DFT results

- monolayer antimonene on VN(100): r2SCAN+rVV10 with HSE06 band edges (remark: this method failed a lab check: a barrier's change between two contacts, against spectra) Schottky barrier to the conduction band 0.441 eV, Schottky barrier to the valence band 1.03 eV
- Fm-3m NbN(100) on I41/amd ThCl4(001): r2SCAN+rVV10 with HSE06 band edges (remark: this method failed a lab check: a barrier's change between two metals on one substrate) Schottky barrier to the conduction band 0.531 eV, Schottky barrier to the valence band 4.55 eV
- NiGe(101) on top of TeO2(110): r2SCAN+rVV10 with HSE06 band edges (remark: this method failed a lab check: a barrier's change between two metals on one substrate) Schottky barrier to the conduction band 2.12 eV, Schottky barrier to the valence band 2.01 eV
- monolayer PtSe2 on Rh(100): r2SCAN+rVV10 with HSE06 band edges (remark: the sheet didn't stay whole; this method failed a lab check: a barrier's change between two contacts, against spectra) Schottky barrier to the conduction band 1.11 eV, Schottky barrier to the valence band 0.634 eV
- Y(10-10)/1L MoSi2N4: r2SCAN+rVV10 with HSE06 band edges (remark: this method failed a lab check: a barrier's change between two contacts, against spectra) Schottky barrier to the conduction band -0.114 eV, Schottky barrier to the valence band 2.49 eV
- Im-3m Ta(100) on C2/c Bi2Ti4O11(100): r2SCAN+rVV10 with HSE06 band edges (remark: this method failed a lab check: a barrier's change between two metals on one substrate) Schottky barrier to the conduction band 0.412 eV, Schottky barrier to the valence band 3.14 eV
- NiSb(10-10) on top of AlP(100): r2SCAN+rVV10 with HSE06 band edges (remark: this method failed a lab check: a barrier's change between two metals on one substrate) Schottky barrier to the conduction band 0.961 eV, Schottky barrier to the valence band 1.30 eV
- Al(110) on top of K2PdCl6(110): r2SCAN+rVV10 with HSE06 band edges (remark: this method failed a lab check: a barrier's change between two metals on one substrate) Schottky barrier to the conduction band 0.194 eV, Schottky barrier to the valence band 1.94 eV
- Ni(001) deposited on trigonal boria-structured B2O3(01−11): r2SCAN+rVV10 with HSE06 band edges Schottky barrier to the conduction band 3.36 eV
- TiSi(110) on top of cubic GeTe(110): r2SCAN+rVV10 with HSE06 band edges (remark: this method failed a lab check: a barrier's change between two metals on one substrate) Schottky barrier to the conduction band 0.265 eV, Schottky barrier to the valence band 0.0169 eV
- Bi4Se3(0001) on top of CaCO3(0001): r2SCAN+rVV10 with HSE06 band edges (remark: this method failed a lab check: a barrier's change between two metals on one substrate) Schottky barrier to the conduction band 4.01 eV, Schottky barrier to the valence band 3.13 eV
- Ga on CdSe(000-1): r2SCAN with HSE06 band edges (remark: this method failed a lab check: a barrier's change between two contacts on one III–V crystal; this method failed a lab check: a barrier's change between two nitrides or other such compounds on Si or Ge) Schottky barrier to the conduction band -0.216 eV, Schottky barrier to the valence band 1.63 eV
- BaAg2(011) on top of ZnSe(110): r2SCAN+rVV10 with HSE06 band edges (remark: this method failed a lab check: a barrier's change between two metals on one substrate) Schottky barrier to the conduction band 0.990 eV, Schottky barrier to the valence band 1.35 eV
- Ta(110) on TiO2(001) (anatase structure): r2SCAN+rVV10 with HSE06 band edges Schottky barrier to the conduction band 0.0742 eV
- PrHg(100) on top of Ba2PdF6(100): r2SCAN+rVV10 with HSE06 band edges (remark: this method failed a lab check: a barrier's change between two metals on one substrate; 4f levels left out) Schottky barrier to the conduction band 0.442 eV, Schottky barrier to the valence band 3.58 eV
- Pmmn Cu3Sn(100) on Pnma PbCl2(001): r2SCAN+rVV10 with HSE06 band edges (remark: this method failed a lab check: a barrier's change between two metals on one substrate) Schottky barrier to the conduction band 1.32 eV, Schottky barrier to the valence band 2.93 eV
- Sr2Nb5O9(001) on top of SrHfO3(010): r2SCAN+rVV10 with HSE06 band edges (remark: this method failed a lab check: a barrier's change between two metals on one substrate) Schottky barrier to the conduction band 1.07 eV, Schottky barrier to the valence band 4.67 eV
- TiAl3(101) on top of SrSi6N8(010): r2SCAN+rVV10 with HSE06 band edges (remark: this method failed a lab check: a barrier's change between two metals on one substrate) Schottky barrier to the conduction band 1.80 eV, Schottky barrier to the valence band 2.64 eV
- Pm-3m LuMg(110) on Cmm2 V2MoO8(010): r2SCAN+rVV10 with HSE06 band edges (remark: this method failed a lab check: a barrier's change between two metals on one substrate) Schottky barrier to the conduction band -0.179 eV, Schottky barrier to the valence band 2.13 eV
- HfxSi1−xO2 (x = 0.7)/4H-SiC stack: r2SCAN with hybrid band edges (remark: a learned potential made the glass; this method failed a lab check: barrier for electrons) CBM of Hf0.7Si0.3O2 relative to 4H-SiC 1.31 eV
- Pt(111) on top of BaPdS2(110): r2SCAN+rVV10 with HSE06 band edges (remark: this method failed a lab check: a barrier's change between two metals on one substrate) Schottky barrier to the conduction band 0.00813 eV, Schottky barrier to the valence band 1.19 eV
- Hf5Si3(0001) on top of TlInSe2(100): r2SCAN+rVV10 with HSE06 band edges (remark: this method failed a lab check: a barrier's change between two metals on one substrate) Schottky barrier to the conduction band 0.161 eV, Schottky barrier to the valence band 0.788 eV
- Nb(100) on top of monoclinic ZrO2(110), lattice match 3: r2SCAN+rVV10 with HSE06 band edges (remark: this method failed a lab check: a barrier's change between two metals on one substrate) Schottky barrier to the conduction band 0.975 eV, Schottky barrier to the valence band 4.23 eV
- Cr(100) on top of rhombohedral InSe(0001): r2SCAN+rVV10 with HSE06 band edges (remark: this method failed a lab check: a barrier's change between two metals on one substrate) Schottky barrier to the conduction band 0.774 eV, Schottky barrier to the valence band 0.350 eV
- VSe2/1L antimonene: r2SCAN+rVV10 with HSE06 band edges (remark: this method failed a lab check: a barrier's change between two contacts, against spectra) Schottky barrier to the conduction band 1.30 eV, Schottky barrier to the valence band 0.167 eV
- Au(111) deposited on scheelite-structured BaWO4(001): r2SCAN+rVV10 with HSE06 band edges Schottky barrier to the conduction band 3.02 eV
- C49-TiSi2 on InGaAs2(001): r2SCAN with HSE06 band edges (remark: this method failed a lab check: a barrier's change between two contacts on one III–V crystal; this method failed a lab check: a barrier's change between two nitrides or other such compounds on Si or Ge) Schottky barrier to the conduction band -0.113 eV, Schottky barrier to the valence band 0.632 eV
- FePd(001) on top of InGaP2(112) [zincblende (110)]: r2SCAN+rVV10 with HSE06 band edges (remark: this method failed a lab check: a barrier's change between two metals on one substrate) Schottky barrier to the conduction band 0.833 eV, Schottky barrier to the valence band 0.947 eV
- Im-3m Nb(110) on P3121 GeO2(10-10): r2SCAN+rVV10 with HSE06 band edges (remark: this method failed a lab check: a barrier's change between two metals on one substrate) Schottky barrier to the conduction band 0.572 eV, Schottky barrier to the valence band 4.86 eV
- monolayer HfS2 on Nb2CS2: r2SCAN+rVV10 with HSE06 band edges (remark: this method failed a lab check: a barrier's change between two contacts, against spectra) Schottky barrier to the conduction band 0.786 eV, Schottky barrier to the valence band 1.27 eV
- TiSi2(010) (Fddd) on top of SrCaGe(001): r2SCAN+rVV10 with HSE06 band edges (remark: this method failed a lab check: a barrier's change between two metals on one substrate) Schottky barrier to the conduction band 0.549 eV, Schottky barrier to the valence band 0.308 eV
- V(110) deposited on HfO2(−111) (baddeleyite type): r2SCAN+rVV10 with HSE06 band edges Schottky barrier to the conduction band 1.66 eV